- gas-phase dissociative electron attachment e⁻ + ZnCl2(OMe2) → ZnCl(OMe2)⁻ (as loosely held pieces) + Cl: PBE0-D3(BJ)//ωB97X-D3(BJ) (remark: not checked against measurements) thermochemical threshold energy at 0 K 2.69 eV
- the gas-phase dissociative electron attachment e⁻ + SiHMe2 → SiHMe + CH3⁻: B2GP-PLYP-D3(BJ)//ωB97X-D3(BJ) (remark: not checked against measurements) thermochemical threshold energy at 0 K 2.80 eV
- appearance of O⁺ from gaseous Rh(O)H under electron impact (co-products: RhH + 2 e⁻): CCSD(T)//ωB97X-D3(BJ) (remark: not checked against measurements; some of this molecule's thresholds have a large triples correction) thermochemical threshold energy at 0 K 17.33 eV
- the gas-phase dissociative ionization e⁻ + Ta(CF3)Cl4 → Ta(CF3)Cl3⁺ (rearranged) + Cl + 2 e⁻: r2SCAN-D4//ωB97X-D3(BJ) (remark: not checked against measurements) thermochemical threshold energy at 0 K 10.54 eV
- gas-phase dissociative electron attachment e⁻ + SiMeBr2 → SiMeBr + Br⁻: B2GP-PLYP-D3(BJ)//ωB97X-D3(BJ) (remark: not checked against measurements) thermochemical threshold energy at 0 K -0.54 eV
- the gas-phase dissociative ionization e⁻ + Si(allyl)F3 → SiF3 + allyl⁺ + 2 e⁻: r2SCAN-D4//ωB97X-D3(BJ) (remark: not checked against measurements) thermochemical threshold energy at 0 K 11.53 eV
- dissociative electron ionisation of isolated Sn(NH₂)₂ (products: Sn(NH₂), NH₂⁺, 2 e⁻): B2GP-PLYP-D3(BJ)//ωB97X-D3(BJ) (remark: not checked against measurements) thermochemical threshold energy at 0 K 14.29 eV
- appearance of H⁺ from gaseous CH₂FBr under electron impact (co-products: CHFBr + 2 e⁻): ωB97M-V//ωB97X-D3(BJ) thermochemical threshold energy at 0 K 17.67 eV
- the gas-phase dissociative electron attachment e⁻ + AuMe → Au⁻ + CH3: B2GP-PLYP-D3(BJ)//ωB97X-D3(BJ) (remark: not checked against measurements) thermochemical threshold energy at 0 K 0.49 eV
- the gas-phase dissociative ionization e⁻ + NHEt → MeCH=NH⁺ + H + 2 e⁻, parent molecule: ethylaminyl radical: CCSD(T)//ωB97X-D3(BJ) (remark: not checked against measurements) thermochemical threshold energy at 0 K 10.59 eV
- gas-phase dissociative electron attachment e⁻ + Mo(NtBu)(OH) → Mo(NtBu) + OH⁻: B2GP-PLYP-D3(BJ)//ωB97X-D3(BJ) (remark: not checked against measurements; a ground state's spin is unsure; spin-contaminated) thermochemical threshold energy at 0 K 3.38 eV
- gas-phase dissociative ionization e⁻ + In(CH2SiMe3)Cl2 → In(CH2SiMe3)Cl⁺ + Cl + 2 e⁻: PBE0-D3(BJ)//ωB97X-D3(BJ) (remark: not checked against measurements) thermochemical threshold energy at 0 K 10.46 eV
- gas-phase dissociative ionization e⁻ + EtCOOH → CH3CHC(O)OH + H⁺ + 2 e⁻, parent molecule: propionic acid: ωB97M-V//ωB97X-D3(BJ) thermochemical threshold energy at 0 K 17.38 eV
- gas-phase reaction e + Se(SiH₃) → Se⁺ + SiH₃ + 2e: ωB97M-V//ωB97X-D3(BJ) (remark: not checked against measurements) thermochemical threshold energy at 0 K 12.90 eV
- formation of rearranged CHF₂CF₂O⁺ from CF₃CH₂OCF₂CHF₂ by electron impact in the gas phase (other products: CF₃CH₂ + 2e⁻), parent molecule: 1,1,2,2-tetrafluoroethyl 2,2,2-trifluoroethyl ether: r2SCAN-D4//ωB97X-D3(BJ) thermochemical threshold energy at 0 K 10.98 eV
- dissociative electron attachment to gas-phase GaH₂Cl yielding GaHCl⁻ + H: r2SCAN-D4//ωB97X-D3(BJ) (remark: not checked against measurements) thermochemical threshold energy at 0 K 1.36 eV